- a-Ga-Zn-O (cation ratio Ga:Zn = 1:5), O atom (bonded to 4 Zn; 3.84 Å from the defect) at an O vacancy (charge +2; the missing O was bonded to 4 Zn; nearest metals Zn at 2.1 Å, Zn at 2.3 Å, Zn at 2.3 Å, Zn at 2.4 Å and Zn at 2.9 Å): r2SCAN (remark: such values missed their lab check; a learned potential made the glass) ¹⁷O QCC (C_Q) 1.63 MHz, η (EFG) 0.74
- non-crystalline InGaZnO4, O atom (bonded to 3 In and 1 Zn; 2.66 Å from the defect) at interstitial H (charge -1; as H on metal; nearest metals Zn at 1.7 Å, In at 1.9 Å, Zn at 2.6 Å, Zn at 3.4 Å and Ga at 3.4 Å): LAK on r2SCAN geometries (remark: such values missed their lab check; a learned potential made the glass; usually not the lowest form at this charge) ¹⁷O QCC (C_Q) -1.71 MHz
- amorphous InGaZnO_x (In/Ga/Zn molar ratio 1/1/2), O atom (bonded to 3 In; 3.39 Å from the defect) at an O vacancy holding one H (charge -1; as H on metal; the missing O was bonded to 1 In, 1 Ga and 2 Zn; nearest metals Zn at 1.9 Å, Zn at 1.9 Å, In at 2.5 Å, Ga at 2.9 Å and In at 3.4 Å): r2SCAN (remark: such values missed their lab check; a learned potential made the glass; it may ionize in a larger cell; metals trap two of the electrons, and in HSE06 such forms are almost never as stable as charge +1; includes a lasting rearrangement of the glass) ¹⁷O QCC (C_Q) 3.83 MHz, η (EFG) 0.59
- amorphous InGaZnO_x (In/Ga/Zn molar ratio 1/2/1), O atom (bonded to 1 In and 2 Ga; 1.95 Å from the defect) at interstitial H (charge +1; as a hydroxyl; nearest metals Zn at 2.3 Å, Ga at 2.5 Å, In at 2.7 Å, Zn at 2.8 Å and Ga at 3.0 Å): LAK on r2SCAN geometries (remark: such values missed their lab check; a learned potential made the glass; includes a lasting rearrangement of the glass) ¹⁷O QCC (C_Q) 4.06 MHz